| compound | system | theory | remark | theoretical thin-slab E$_g$ including surface states prior to reaction [eV] | theoretical electronic gap of the thin slab model with its surface states after reaction and before any product desorbs [eV] |
|---|---|---|---|---|---|
| silicon (001)-2x1 passivated with hydrogen except at the sites involved | reaction SnCl2(g) → SnCl2* (addition to dangling bonds; the Sn atom bridges the two sites) at the two atoms of one dimer (bare Si and bare Si), 2.36 nm² cell | r²SCAN+rVV10 | its k-points omit Γ, so the gap may be too wide | 1.17 | 1.95 |